{"formula": "K2PdBr4(110) surface", "sg": "P4/mmm", "case": "terminated by a half-occupied layer of K over Br, from the bulk band edges", "xc": "HSE06 hybrid DFT", "electron affinity [eV]": 3.1}
{"formula": "Ta2Co2AlSb(001) surface", "sg": "I-42d", "case": "terminated by a half-occupied layer of Co over Ta2AlSb, from the bulk band edges", "xc": "HSE06 hybrid DFT", "electron affinity [eV]": 3.0}